Computed values

| Compound | Case | Theory | Remark | Activation energy from the adsorbed state [eV] | Effective barrier (largest energy rise from an earlier to a later state along the pathway, including desorption) [eV] |
|---|---|---|---|---|---|
| amorphous SiO2 with a surface OH concentration of 4.1 × 10¹⁴ cm⁻² | etch step (*O)2SiF2 + HCl(g) + NH3(g) → (*O)SiClF2 + *OH + NH3(g) (HCl breaking the Si-O back bond, with NH3 as the proton's relay; once the site has reacted with 1 HF), at the Si atom initially bonded to two F (1.57, 1.58 Å) and two O (1.60, 1.61 Å), 1.61 Å bond cleaved, 1.45 nm² surface cell | HSE06-D3(BJ)//r²SCAN+rVV10 with a CCSD(T) cluster correction | r2SCAN+rVV10 missed its lab check on barriers; a higher saddle may lie on the way; a proton is already shared or passed in the adsorbed state; one patch of a glass that a learned potential made; one site of one small amorphous model; the saddle covers only a later part of the step; the surface is metastable, as it has a lower form | 1.44 | 1.90 |